Simulation summary

- NaLaZr2O6 (space group I-42m), +2% biaxial strain in the (001) plane: DFT-LDA strain energy 9.498 meV/atom, mean in-plane stress (negative in compression) 5.769 GPa